{"compound": "rock salt magnesia", "system": "titanium–vacancy complex (Ti_{Mg}–Vac_{Mg}), charge -1, spin 1/2, about Cs symmetry, nucleus: O with 5 Mg at 2.10 to 2.13 Å and 1 Ti at 2.17 Å, 2.17 Å from the atom with the most spin", "method": "DD-PBE0 on HSE06 geometries", "Fermi contact hyperfine coupling a_iso of ¹⁷O [MHz]": 0.94, "¹⁷O dipolar hyperfine coupling T (A∥ = a_iso + 2T) [MHz]": -2.26, "¹⁷O quadrupole coupling constant [MHz]": -0.74, "atomic spin population (Voronoi partitioning) [electrons]": 0.016}
{"compound": "clean Ag(111)", "system": "ordered monolayer of the phosphonic acid C12H24F3O3P (R-PO(OH)2 → RPO3H* + ½ H2, R = 12,12,12-trifluorododecyl), 3.47 molecules/nm², 1 per cell", "method": "rev-vdW-DF2", "remark": "this kind of calculation missed its lab check", "film thickness from the topmost atom of the uncoated substrate to the topmost atom of the monolayer, ignoring hydrogen [Å]": 13.9}
{"compound": "Cl diffusion along the Σ9 (114)[1-10] symmetric tilt grain boundary in fcc Cu", "method": "PBEsol", "remark": "the same calculation in r2SCAN missed its lab check", "energy of Cl in the substitutional position above its ground-state configuration there [eV]": 0.00, "energy of substitutional Cl paired with an Cu-site vacancy, relative to the lowest-energy Cl state there [eV]": 0.38, "relative energy of the Cl interstitial or interstitialcy, referenced to the most stable Cl state there [eV]": 0.81}
{"compound": "amorphous Ga2O3", "system": "O atom (bonded to 3 Ga; 2.79 Å from the defect) at an O vacancy (charge 0; the missing O was bonded to 4 Ga; nearest metals Ga at 1.2 Å, Ga at 1.7 Å, Ga at 2.2 Å, Ga at 2.5 Å and Ga at 3.5 Å)", "method": "r2SCAN", "remark": "not checked against measurements; a learned potential made the glass; with the core hole its sign may differ", "initial-state ΔBE(O 1s) vs. the O mean in the defect-free film [eV]": 0.43, "ΔEB(O 1s, initial state) with respect to the same site in the defect-free cell [eV]": -0.21}